First-principles data

crystal  space group  functional  net moment [μB per atom]
MgPd₅Te₄  No. 5  PBEsol  0.00